Relaxed structures from a DFT study of La on Hf's site near the interface of amorphous HfO2 on amorphous InGaZn4O7

They can include metastable forms and reference structures, such as a clean host or a free molecule. Learned potentials proposed many of the starting structures, and made any amorphous part.

A periodic cell (Ga22Hf79In22LaO314Zn88, net moment 1 μB), relaxed in HSE06:
526
Lattice="11 11 0 -11 11 0 0 0 26.5684" pbc="T T T"
O -6.601 8.607 0.123
O 4.372 8.626 0.158
O -0.056 7.109 0.547
O 2.956 17.468 0.646
O -0.05 18.114 0.552
O 2.935 6.493 0.674
In 1.463 2.502 0.854
O -4.218 8.959 0.9
O 6.767 8.956 0.91
O -1.279 9.491 0.877
In 1.472 13.511 0.85
O -1.292 20.493 0.864
Zn 0.162 21.773 1.049
Zn -3.654 7.092 1.097
Zn 0.164 10.783 1.054
Zn -3.659 18.089 1.111
O -4.829 5.538 1.313
O -4.837 16.539 1.325
Zn -8.138 8.364 1.417
Zn -5.084 12.777 1.411
Zn 5.9 12.785 1.429
O 1.292 4.464 1.468
Zn 2.852 8.368 1.477
O -9.137 9.956 1.497
O 1.856 9.964 1.523
O -5.836 10.968 1.502
O 5.161 10.973 1.52
O 1.296 15.471 1.468
In -3.008 10.495 1.565
In 7.977 10.493 1.572
O -0.134 1.568 2.02
Zn 4.421 6.033 1.976
O -0.128 12.58 2.018
Zn 4.421 17.013 1.962
Zn -0.829 7.914 2.179
Zn -7.675 11.061 2.155
Zn 3.321 11.067 2.172
Zn -0.833 18.914 2.18
O -3.172 12.416 2.288
O 7.82 12.419 2.284
Zn -5.46 9.148 2.48
Zn 5.534 9.133 2.499
O -8.373 12.858 2.469
O 2.63 12.872 2.474
O -5.59 14.206 2.581
O 5.399 14.228 2.587
O -2.103 4.104 2.687
Zn -4.081 4.362 2.701
O -2.105 15.111 2.681
Zn -4.085 15.357 2.701
Ga -1.697 2.344 2.766
O -2.567 7.225 2.777
Ga -1.693 13.353 2.759
O -2.567 18.234 2.782
O -6.76 7.806 2.853
O 4.231 7.801 2.896
Zn 1.483 5.166 3.209
Zn 1.484 16.166 3.215
O 3.463 5.404 3.606
O -3.95 9.943 3.561
O 7.051 9.942 3.568
O 3.464 16.424 3.617
Zn 0.991 1.834 3.715
O 0.117 6.492 3.661
Zn 0.992 12.846 3.72
In -7.257 14.204 3.719
In 3.745 14.205 3.742
O 0.119 17.49 3.655
O -0.741 9.156 3.919
O -0.728 20.16 3.908
O -7.009 10.567 4.001
O 3.979 10.583 4.022
In -1.95 5.687 4.119
In -1.956 16.692 4.119
O 1.733 3.516 4.426
Zn -2.789 8.648 4.401
Zn 8.216 8.664 4.433
Zn -5.214 11.225 4.379
Zn 5.781 11.195 4.408
O 1.74 14.527 4.438
O -1.039 1.863 4.502
O -1.033 12.873 4.493
O -3.902 4.866 4.625
Ga 3.611 7.025 4.62
O 2.186 8.346 4.584
O -3.907 15.87 4.618
Ga 3.653 18.068 4.564
O 2.2 19.336 4.599
Zn -0.857 10.936 4.707
Zn 10.142 10.926 4.728
Ga 0.405 7.938 4.773
Ga 0.408 18.936 4.763
O -5.981 13.07 5.025
O 5.027 13.066 5.042
O -9.722 11.292 5.088
O 1.275 11.296 5.092
Ga -8.257 10.026 5.164
Ga 2.733 10.021 5.173
Zn -4.634 14.36 5.489
Zn 6.375 14.354 5.495
O -2.714 7.181 5.66
O -5.938 7.384 5.689
O 5.042 7.374 5.716
O -2.724 18.178 5.663
Zn 1.052 4.673 5.898
O -0.954 4.948 5.856
Zn 1.04 15.668 5.918
O -0.958 15.944 5.852
Zn -1.431 3.047 6.098
Zn -4.47 6.135 6.081
O -2.1 10.434 6.1
O 8.896 10.39 6.106
Zn -1.43 14.05 6.092
Zn -4.477 17.14 6.076
O 2.383 6.081 6.222
O 2.357 17.06 6.31
O 6.006 10.821 6.393
O -4.981 10.861 6.369
Ga 1.186 1.344 6.638
O 0.092 7.928 6.578
O 0.066 18.909 6.556
Zn -5.633 8.993 6.732
Ga 1.2 12.327 6.652
O -3.228 13.426 6.733
O 7.774 13.4 6.739
Zn 5.321 8.945 6.826
Zn -6.329 12.313 6.759
Zn 4.69 12.294 6.776
O 0.469 2.99 6.913
O -7.666 9.522 6.867
O 3.277 9.485 6.891
Ga -3.314 11.522 6.933
Ga 7.683 11.481 6.94
O 0.467 13.967 6.921
O -5.644 15.499 6.881
O 5.368 15.505 6.897
In -1.531 6.556 7.31
Zn -0.827 9.564 7.325
In -1.543 17.554 7.314
O -8.149 12.132 7.384
O 2.87 12.11 7.397
Zn -0.795 20.55 7.362
Zn 3.717 5.318 7.461
Zn 2.019 7.671 7.543
Zn 3.708 16.282 7.487
Zn 1.955 18.611 7.557
O 0.091 0.305 7.69
O 0.14 11.262 7.715
O -3.357 5.514 7.981
O -3.375 16.531 7.98
O -4.66 8.339 8.338
O 6.29 8.327 8.419
Ga -8.331 10.453 8.445
In 6.594 14.644 8.421
In -4.424 14.676 8.422
Ga 2.685 10.447 8.489
O -5.767 13.041 8.491
O 5.263 13.005 8.513
Zn 0.622 3.881 8.711
O -0.328 5.574 8.734
O -1.64 8.393 8.705
O 7.694 11.241 8.749
O -3.306 11.27 8.741
Zn 0.652 14.877 8.712
O -0.324 16.554 8.716
O -1.604 19.377 8.737
O 3.502 6.875 8.771
O 1.434 20.093 8.76
O 2.584 4.153 8.908
O 1.489 9.074 8.879
O 2.62 15.132 8.895
O 3.485 17.886 8.87
Zn 3.345 13.347 9.207
Zn -7.694 13.364 9.201
Ga 0.248 0.912 9.429
Zn -6.367 8.35 9.432
Ga 0.27 11.909 9.443
In -4.238 6.436 9.603
O -6.804 10.248 9.577
O 4.214 10.241 9.625
Zn 5.78 11.509 9.629
Zn -5.267 11.558 9.599
In -4.26 17.485 9.6
Zn 4.573 8.302 9.665
O -0.364 2.573 9.775
In 7.724 9.33 9.806
In -3.333 9.354 9.77
O -8.95 11.766 9.796
O 2.071 11.785 9.819
O -0.292 13.577 9.804
O -5.644 15.929 10.035
O 5.362 15.889 10.028
In -0.131 8.924 10.211
In -0.04 19.935 10.277
In 3.306 5.538 10.418
O -0.88 10.868 10.366
O 10.111 10.88 10.38
Zn -2.752 12.359 10.425
Zn 8.324 12.377 10.398
O -3.642 14.127 10.394
O 7.398 14.128 10.4
In 3.31 16.491 10.444
Ga -0.723 16.916 10.447
Ga -0.718 5.911 10.471
O -4.947 7.952 10.824
O -2.562 6.099 10.89
O 6.231 8.035 10.924
O -2.566 17.103 10.859
O -6.945 13.113 11.028
O 4.098 13.098 11.041
O 0.548 18.098 11.028
O 0.472 7.164 11.064
O -4.116 10.992 11.074
O 6.993 11.011 11.12
Zn -5.446 14.361 11.35
O -2.108 8.879 11.446
Zn 5.598 14.35 11.357
In -7.651 10.982 11.507
In 3.348 11.017 11.538
O -2.008 19.84 11.473
O 3.731 7.317 11.585
Zn -2.583 15.268 11.629
Zn -0.203 2.604 11.736
Zn -2.53 4.249 11.653
O -0.514 4.545 11.705
O -9.401 9.726 11.734
O -0.582 15.548 11.698
Zn -0.219 13.624 11.756
O 1.598 9.926 11.974
O 2.419 4.695 12.134
Zn 2.015 8.056 12.077
O 2.307 15.585 12.061
O 3.713 17.852 12.122
Zn -1.571 10.616 12.212
Zn 9.318 10.619 12.212
Zn 2.047 18.906 12.176
O -1.906 12.605 12.27
O 9.103 12.624 12.332
Zn 2.774 13.675 12.415
Zn -2.711 7.406 12.528
Ga -5.823 7.917 12.522
O -6.284 9.682 12.529
Zn -8.24 13.654 12.451
Zn -2.749 18.383 12.501
Ga 5.17 8.023 12.563
O 4.763 9.825 12.596
O 1.083 1.679 12.773
Zn -4.661 10.798 12.923
Zn 6.407 10.846 12.961
O 1.03 12.88 12.989
Zn 0.579 16.398 13.04
Zn 0.658 5.443 13.075
O -5.805 14.999 13.169
O 5.176 15.012 13.169
O -4.467 7.039 13.417
O 6.493 7.021 13.422
Zn -10.017 10.751 13.376
O -7.114 11.901 13.403
O 3.755 12.005 13.463
O -2.789 4.125 13.578
O -2.799 15.112 13.564
Zn 3.51 16.13 13.594
O 1.434 7.196 13.701
Zn 1.029 10.907 13.697
Zn 3.507 4.925 13.774
O -4.413 12.605 13.793
O 6.599 12.643 13.849
Ga -2.706 13.279 13.841
O 1.341 18.064 13.78
O -1.517 6.75 13.91
O -0.816 9.997 13.862
Ga 8.323 13.303 13.91
O -1.51 17.687 13.883
O -0.85 20.97 13.856
Zn -4.488 5.102 13.976
Zn -4.495 16.084 14.005
Zn -0.245 8.143 14.287
O -3.867 9.611 14.297
O 7.166 9.596 14.294
Zn -0.286 19.117 14.308
O 3.007 3.112 14.421
O -8.687 9.517 14.372
O 2.976 14.243 14.415
O -0.06 4.448 14.622
O 4.506 8.223 14.65
Zn -6.858 10.258 14.581
Zn 4.076 10.314 14.591
O -0.063 15.288 14.638
Hf -6.156 13.227 14.691
Hf 4.832 13.278 14.688
O -6.483 8.203 14.787
O 2.194 9.787 14.908
Hf 1.158 13.728 14.991
La 0.94 2.473 15.197
O -1.696 12.544 15.185
O 9.419 12.556 15.226
Hf -1.707 5.316 15.347
O -9.639 11.169 15.304
Hf -1.717 16.279 15.331
O 3.114 5.819 15.424
Hf 2.562 7.767 15.37
Hf -2.271 10.348 15.367
Hf 8.745 10.337 15.385
O 3.105 16.767 15.428
Hf 2.565 18.689 15.389
Hf -4.498 7.868 15.528
Hf 6.495 7.862 15.497
O -3.757 5.917 15.623
O 0.972 11.902 15.609
O -3.725 16.928 15.63
O -6.229 11.682 16.032
O 4.764 11.719 16.022
O -5.834 14.813 16.019
O 0.633 7.947 16.115
O -2.546 8.393 16.133
O 5.105 14.802 16.057
O 0.642 19.09 16.147
O -2.527 19.373 16.109
O -2.786 3.782 16.25
O -2.789 14.794 16.246
O 7.522 11.52 16.501
O -0.739 10.028 16.591
O -3.455 11.475 16.572
O -0.805 21.073 16.717
O 1.835 14.347 16.823
Hf 1.312 10.309 16.864
O 1.95 3.477 17.045
O -5.631 6.578 17.041
O 5.344 6.559 17.003
O -5.121 9.106 17.043
O 5.863 9.113 16.977
Hf -9.722 10.188 17.045
Hf 3.464 4.742 17.113
O -8.104 8.852 17.106
Hf 3.388 15.661 17.132
O -1.148 17.065 17.108
O -1.212 6.075 17.165
O 2.899 8.763 17.174
Hf -2.254 13.087 17.208
Hf 8.681 13.083 17.282
Hf -4.408 4.745 17.379
Hf -0.91 8.077 17.439
Hf -4.385 15.708 17.378
Hf -0.965 19.054 17.469
Hf 5.835 11.081 17.649
Hf -5.155 11.078 17.68
O -9.26 11.882 17.893
O -0.727 3.577 18.045
O 1.942 11.726 18.08
O -0.75 14.532 18.064
Hf -6.534 7.946 18.184
Hf 4.465 7.929 18.181
O -0.86 12.046 18.303
O -3.751 13.849 18.325
O 7.201 13.896 18.344
O 2.952 17.279 18.296
O -0.905 1.125 18.387
O 3.008 6.246 18.405
Hf 0.901 13.323 18.52
O -6.105 15.251 18.52
O 4.868 15.287 18.512
O 0.332 9.404 18.621
Hf 0.873 2.473 18.654
O -3.305 16.823 18.735
O 0.268 20.392 18.725
O -3.343 5.835 18.776
O -2.236 8.665 18.929
O -6.338 9.913 18.947
O 4.732 9.886 18.948
O -2.287 19.671 18.917
O -3.537 11.262 19.038
O 7.496 11.325 18.968
Hf -1.462 5.146 19.212
O -5.923 12.504 19.234
O 5.081 12.49 19.208
O 2.309 14.822 19.221
Hf -1.451 16.099 19.207
O 0.311 6.871 19.378
O 0.299 17.875 19.375
O 2.276 3.796 19.509
Hf -1.658 10.612 19.572
Hf 9.343 10.617 19.586
O 5.622 7.428 19.84
O -5.391 7.465 19.827
Hf 4.172 14.23 20.091
Hf -6.81 14.251 20.128
Hf 1.836 16.685 20.097
Hf 1.838 5.699 20.169
Hf -3.353 7.696 20.292
Hf 7.645 7.691 20.316
Hf -3.808 12.981 20.314
Hf 7.174 12.98 20.32
O -2.356 3.604 20.35
Hf 1.04 8.767 20.365
O -2.359 14.634 20.38
O -8.646 10.339 20.509
Hf 4.333 10.955 20.548
O 0.617 13.002 20.519
Hf 1.043 19.755 20.451
O 0.569 1.987 20.6
O 2.374 10.316 20.553
Hf -6.662 10.978 20.569
O 2.743 18.579 20.637
O 2.709 7.598 20.717
O -0.065 15.673 20.741
O -0.101 4.687 20.76
O -2.034 12.124 20.845
O -2.037 6.41 20.945
O 8.926 12.086 20.896
O -2.03 17.399 20.942
O -0.145 10.336 21.048
O -5.093 14.411 21.136
O 5.878 14.405 21.12
O -0.148 21.34 21.091
O 3.647 5.104 21.246
O -7.683 12.656 21.199
O 3.32 12.661 21.175
O 3.561 16 21.193
O -2.662 9.515 21.29
O 8.328 9.501 21.284
O -4.855 11.52 21.438
O 6.135 11.506 21.425
Hf -1.067 2.717 21.625
Hf -1.003 13.73 21.58
Hf 4.677 7.329 21.677
Hf -6.322 7.39 21.677
Hf 1.569 11.713 21.833
O -6.307 9.449 21.895
O 4.688 9.428 21.881
Hf -9.44 11.702 21.856
O -0.056 7.979 22.068
O -0.074 18.983 22.105
O -4.306 7.989 22.156
O 6.685 7.98 22.173
O 1.395 5.921 22.341
O 1.392 16.948 22.314
Hf -0.789 5.891 22.479
Hf -0.79 16.884 22.474
O -5.26 5.885 22.634
O 5.771 5.879 22.693
Hf -4.416 10.043 22.719
Hf 6.539 10.033 22.73
O -3.129 13.528 22.682
O 7.856 13.551 22.668
Hf -1.123 9.849 22.847
Hf 9.836 9.869 22.864
O -0.163 12.161 22.941
O -0.168 1.137 22.987
O 1.764 3.281 23.015
O -9.321 9.697 22.98
O 1.607 9.736 22.998
O 1.738 14.269 22.976
Hf -4.441 15.059 22.991
Hf 6.527 15.074 22.977
Hf 2.953 15.694 23.144
O -0.702 3.936 23.22
Hf 2.986 4.706 23.178
O -0.701 14.936 23.203
O -2.733 5.481 23.435
O 3.566 7.245 23.381
Hf 1.544 7.719 23.439
O 3.555 18.263 23.363
O -2.716 16.49 23.453
Hf 1.518 18.701 23.49
O -2.722 10.872 23.564
O 8.242 10.888 23.562
O -6.365 14.482 23.645
O 4.613 14.492 23.64
O -2.164 8.254 23.779
O -8.647 11.989 23.783
O 2.353 11.998 23.778
O -2.203 19.287 23.815
Hf -3.893 7.075 24.091
Hf -3.911 18.07 24.111
O -5.269 11.585 24.233
O 5.709 11.588 24.229
Hf 0.547 2.47 24.498
O -0.026 6.727 24.475
O -4.947 8.883 24.496
O 6.014 8.879 24.514
Hf 0.54 13.471 24.49
O -0.061 17.709 24.488
O -0.228 9.669 24.739
Hf -3.236 12.498 24.656
Hf 7.739 12.502 24.67
O -0.198 20.632 24.71
Zn -1.866 4.125 24.905
O 2.477 5.66 24.902
Hf -6.943 12.88 24.854
Hf 4.049 12.884 24.853
Zn -1.859 15.138 24.907
O 2.44 16.687 24.859
Hf -9.157 10.428 24.989
Hf 1.829 10.437 24.99
O -3.813 14.57 24.979
O 7.171 14.572 24.963
O -1.475 2.094 25.113
O -1.454 13.094 25.11
O -5.405 6.109 25.244
O 5.583 6.125 25.285
O 2.152 8.422 25.256
O 2.155 19.411 25.289
Hf -7.092 7.155 25.468
Hf 3.896 7.173 25.494
O 2.399 2.879 25.616
Hf -1.145 8.09 25.638
O 2.394 13.904 25.6
Hf -1.164 19.089 25.65
O -0.015 4.097 25.75
O -7.335 11.013 25.744
O -0.014 15.101 25.743
O 3.651 11.027 25.755
O -2.807 6.992 25.9
O -2.81 17.976 25.917
O 0.813 0.863 26.044
O 0.818 11.88 26.049
Hf -5.438 10.177 26.057
Hf 5.54 10.179 26.075
O -3.713 11.377 26.312
O 7.272 11.374 26.314
Zn -5.101 15.397 26.268
Zn 5.901 15.394 26.262
Hf 1.088 5.634 26.412
O -5.884 13.59 26.367
O 5.113 13.589 26.37
Hf 1.085 16.637 26.408
